rev-vdW-DF2 gives the reaction MoCp2Cl2(g) + 1/2 Si2H6(g) → Mo(s) + 2 CpH(g) + SiCl2(g) + 1/2 H2(g) (remark: this method missed its lab check, putting depositions too far uphill) a reaction energy from total electronic energies of 0.95 eV, a thermodynamic driving force as ΔG of reaction at 200 °C, each gas at 1 bar of -0.69 eV, a thermodynamic driving force as ΔG of reaction at 300 °C, each gas at 1 bar of -1.02 eV and a thermodynamic driving force as ΔG of reaction at 400 °C, each gas at 1 bar of -1.34 eV. LAK on r²SCAN geometries gives an O atom (bonded to 2 Ga and 1 Zn at 1.83 to 2.14 Å) in In-Ga-Zn oxide (amorphous, 2:1:3 metal atomic ratio) (quenched, defect-free, sample ID 3) (remark: such values missed their lab check; a learned potential made the glass) a ¹⁷O C_Q of 3.12 MHz. HSE06 predicts that an As vacancy with added H near the interface of Al2O3 on cation-terminated In0.5Ga0.5As(001) (distance into In0.5Ga0.5As from interface 1: 4.9 Å (upper cation-terminated (001) face of In0.5Ga0.5As, Al2O3 overlayer)) (remark: one site in one model; this method missed its lab check) has an ε(+2/0) − E_VBM, In0.5Ga0.5As of 0.30 eV. HSE06-D3(BJ)//r²SCAN+rVV10 predicts that the etch step CH3Cl(g) → CH3 (on 1 P) + Cl (on 1 In) (CH3Cl breaking its C-Cl bond) on bare InP(110) surface (A = 1.47 nm² per surface cell) (remark: not checked against measurements) has a reaction barrier with respect to the adsorbed reactant of 0.67 eV, a TS energy relative to separated reactants of 0.04 eV and a transition-state energy relative to the final state, ETS − EFS of 1.92 eV. r2SCAN gives Mg on Hf's site next to interstitial Cu in monoclinic HfO2 (space group P21/c) (charge +1) a QTAIM charge of a single O atom 1.5 Å away from the defect centre of -1.19 e, a QTAIM charge of a single O atom 1.6 Å away from the defect centre of -1.16 e, a QTAIM charge of a single O atom 2.0 Å away from the defect centre of -1.38 e, a QTAIM charge of a single O atom 2.6 Å away from the defect centre of -1.34 e, a QTAIM charge of a single O atom 2.7 Å away from the defect centre of -1.32 e and a mean Bader charge per atom for 2 O atoms lying 2.8 Å from the defect center of -1.19 e. DD-PBE0 on HSE06 geometries gives C on N's site next to Ca on Al's site in wurtzite AlN (space group P63mc) (charge +1, spin 1/2, about Cs symmetry, nucleus: N with 3 Al at 1.90 to 1.94 Å and 1 Ca at 2.23 Å, with the most spin) (remark: this charge is never the stable one) a ¹⁴N isotropic hyperfine coupling constant of 21.8 MHz, a dipolar hyperfine coupling T of ¹⁴N (A∥ = A_iso + 2T) of 35.0 MHz, a ¹⁴N NQCC of 5.10 MHz and a N↑ − N↓ in the atom's Voronoi cell of 0.738 electrons. r²SCAN+rVV10 predicts that the reaction WCl4* → WCl3* + Cl* (further dissociation; following WCl5 → WCl4* + Cl*; the grafted W is bonded to four Co of the surface) on bare Co(0001) (0.84 nm² cell) (remark: not checked against measurements) has an activation energy Ea of 0.30 eV and a reverse barrier from an intermediate of 0.42 eV. r²SCAN ΔSCF on HSE06 geometries gives a Hf atom (bonded to 4 O at 2.07 to 2.12 Å and 3 N at 2.42 to 2.61 Å; 2.6 Å from the defect's centre; 0.8 Å into the amorphous HfO2 from the interface at the N face (000-1) of GaN) at an N dangling bond (backed by three Ga) (charge -1; 0.9 Å into the GaN from the interface at the N face (000-1) of GaN) in a stack of HfO2 layer on the (0001) surface of GaN (remark: atoms' shifts narrowly missed their lab check; one small model of the interface; the frozen core made Hf's shifts 21% too large in test molecules) a hafnium 4f binding energy minus its average over the interior of the amorphous HfO2 lacking the defect of -0.01 eV. transition-state theory on HSE06-D3(BJ)//r²SCAN+rVV10 with a ωB97M-V cluster correction predicts that the etch step (*Si)(*SiH)2SiCl + HF(g) → (*Si)(*SiH)SiClF + *SiH2 (HF breaking the Si-Si chain bond) on hydrogen-terminated silicon (110) with one Si-H bond per top-layer atom (1.25 nm² slab model) (remark: r2SCAN+rVV10 missed its lab check on barriers) has a common logarithm of the rate in s⁻¹ per empty site for crossing the barrier from the gas at 1 Torr and 25 °C of -31.9, a common logarithm of the rate in s⁻¹ per empty site for crossing the barrier from the gas at 1 Torr and 250 °C of -17.0, a common logarithm of the rate in s⁻¹ per empty site for crossing the barrier from the gas at 1 Torr and 600 °C of -8.9, a common logarithm of the rate coefficient in s⁻¹ for crossing the barrier from the adsorbed state at 25 °C of -25.8 and a common logarithm of the rate coefficient in s⁻¹ for crossing the barrier from the adsorbed state at 250 °C of -9.7. rev-vdW-DF2 predicts that CH2C(O)CHC(CH2)O on Rh(100) has a minimum adsorbate–surface C–Rh distance of 2.12 Å, a minimum adsorbate–surface O–Rh distance of 2.15 Å, a longest C–C bond in the adsorbed species of 1.46 Å and a r(C–O) within the adsorbate of 1.34 Å. HISS gives Os replacing Cd in sphalerite-type CdTe (total magnetization (μB): 2 for q = 0, 3 for q = -1) (remark: the spin is unsure; a lower electronic state was found; such values missed their lab check) an E_rel (q = 0, from the q = -1 geometry) of 0.22 eV, a Huang–Rhys factor in charge state 0, starting from the geometry of charge state -1 of 22, a ħω_eff, charge state q = 0, along the 0/-1 configuration coordinate of 9 meV, an E_rel (q = -1, from the q = 0 geometry) of 0.23 eV, a Huang–Rhys factor in charge state -1, starting from the geometry of charge state 0 of 23 and a ħω_eff, charge state q = -1, along the 0/-1 configuration coordinate of 9 meV. LAK on r²SCAN geometries gives AlSb (F-43m) with Be on 1.56% of the Al sites (2.7×10²⁰ cm⁻³) (periodic array of neutral dopants, at the undoped r2SCAN+rVV10 lattice, no spin-orbit coupling) (remark: the same calculation in HSE06 missed its lab check) a calculated band-gap change ΔEg for jellium hole doping of the pure host to the same carrier concentration of 0.007 eV, a hole effective mass from the plasma frequency (undoped host in jellium, same p) of 0.406 m0 and an unscreened plasma energy of the pristine host with as many holes and a uniform compensating background charge of 0.953 eV. TASK gives interstitial H near the interface of pseudomorphic Si on Si0.75Ge0.25(001) (Si0.75Ge0.25 side of interface 1, 2.7 Å in, coordinated by 2 Si when charged +1 and by 1 Si when charged -1) (remark: one site in one model; the same calculation in HSE06 missed its lab check) an ε(+1/-1) − E_VBM, Si0.75Ge0.25 of 0.48 eV. r²SCAN+rVV10//rev-vdW-DF2 gives CH2 adsorbed on Ru(0001) precovered with 5.9 C2H5 per nm² (1.02 nm² cell) (remark: the same calculation in rev-vdW-DF2 missed its lab check on clean surfaces; the layer rearranges into a higher form than its reference, and a lower one may exist) a formation energy referenced to gas-phase CH4 and H2 of 0.93 eV and a ΔΔE_ads vs. clean surface (positive = weaker binding) of 0.56 eV. ωB97X-D3(BJ) gives gaseous BMe3(thf)⁺ (doublet, cation of: trimethyl(tetrahydrofuran)boron) a q_Hirshfeld(B) of 0.19 e, a minimum Hirshfeld partial charge on any one CH3 ligand of -0.01 e, a q_max (Hirshfeld, single CH3 ligand) of 0.21 e, a Hirshfeld charge on the tetrahydrofuran ligand of 0.61 e, a Hirshfeld spin population on the B atom of 0.12 and a minimum Hirshfeld spin population on a single methyl ligand of 0.06. PBEsol on rescaled r²SCAN geometries gives a freestanding [001]-oriented nanowire, 0.42 nm in diameter, of ZrSi2 (space group Cmcm, No. 63) (wire stoichiometry ZrSi2, 3 atoms in the 1D unit cell) (remark: not checked against measurements) a formation energy per atom relative to the parent bulk crystal at 0 K of 2.360 eV per atom and an excess energy normalized by the nominal surface area at 0 K of 2.40 J m⁻².